Computed values

Q: What does PET-OMAD-S (machine-learned potential) give for SnGeS2 (R-3m)?
A: The VRH shear modulus G is 28.84 GPa, the Hill-averaged Young's modulus is 75.05 GPa, the elastic stiffness coefficient c11 is 98.54 GPa, the elastic stiffness coefficient c12 is 29.49 GPa, the elastic stiffness coefficient c13 is 55.65 GPa and the elastic stiffness coefficient c33 is 91.11 GPa.

Q: What does PET-OMAD-S (machine-learned potential) give for Sc2Pd4ZnIn (C2)?
A: The VRH shear modulus G is 30.03 GPa, the Hill-averaged Young's modulus is 83.53 GPa, the highest Γ-point phonon frequency of the simulation cell is 236.8 1/cm, the energy difference ΔE with respect to the R-3m ordered configuration is -0.148 meV/atom, the Poisson's ratio from the Hill-averaged bulk and shear moduli is 0.391 and the speed of sound (longitudinal, polycrystalline) is 4.339 km s⁻¹.

Q: What does PET-OMat-S (machine-learned potential) give for V4CrMo (Cmmm)?
A: The VRH shear modulus G is 36.26 GPa, the Hill-averaged Young's modulus is 102.4 GPa, the Poisson's ratio from the Hill-averaged bulk and shear moduli is 0.412, the speed of sound (longitudinal, polycrystalline) is 5.793 km s⁻¹, the polycrystalline transverse sound velocity is 2.241 km s⁻¹ and the Θ_D (elastic) is 317.8 K.

Task: estimate the PET-OMat-S (machine-learned potential) result for SrCa3Au4 (P3m1).
Answer: VRH shear modulus G 5.50 GPa, Hill-averaged Young's modulus 15.52 GPa, elastic stiffness coefficient c11 57.26 GPa, elastic stiffness coefficient c12 47.06 GPa, elastic stiffness coefficient c13 17.07 GPa and elastic stiffness coefficient c33 25.96 GPa

Task: estimate the PET-OMat-S+D3(BJ) (machine-learned potential) result for HfSn3S8 (P3m1).
Answer: VRH shear modulus G 20.63 GPa, Hill-averaged Young's modulus 52.20 GPa, elastic stiffness coefficient c11 136.3 GPa, elastic stiffness coefficient c12 37.46 GPa, elastic stiffness coefficient c13 9.72 GPa and elastic stiffness coefficient c33 32.82 GPa

Task: estimate the EAM (force field) result for Fe5PtPd3Ni (P4mm).
Answer: VRH shear modulus G 54.03 GPa, Hill-averaged Young's modulus 146.8 GPa, elastic stiffness coefficient c11 255.2 GPa, elastic stiffness coefficient c12 109.7 GPa, elastic stiffness coefficient c13 160.3 GPa and elastic stiffness coefficient c33 192.1 GPa

Task: estimate the SevenNet-0 (machine-learned potential) result for K2CdGe (Cmcm).
Answer: VRH shear modulus G 7.20 GPa, Hill-averaged Young's modulus 18.40 GPa, Poisson's ratio from the Hill-averaged bulk and shear moduli 0.278, speed of sound (longitudinal, polycrystalline) 2.716 km s⁻¹, polycrystalline transverse sound velocity 1.505 km s⁻¹ and Θ_D (elastic) 153.5 K

Task: estimate the PET-OMat-S (machine-learned potential) result for SnSe (P-6m2).
Answer: VRH shear modulus G 11.58 GPa, Hill-averaged Young's modulus 31.82 GPa, elastic stiffness coefficient c11 44.12 GPa, elastic stiffness coefficient c12 35.10 GPa, elastic stiffness coefficient c13 33.84 GPa and elastic stiffness coefficient c33 113.3 GPa
Experimentally, SnSe (Pnma) has a Young's modulus of 26.4 GPa (ultrasonic pulse echo). Experimentally, SnSe (α, Pnma) has a shear modulus of 16 GPa.